volume self-diffusion in iridium by RPBE (remark: the same calculation in r2SCAN missed its lab check) => migration barrier of the Ir vacancy 2.49 eV, migration barrier of the Ir self-interstitial 0.10 eV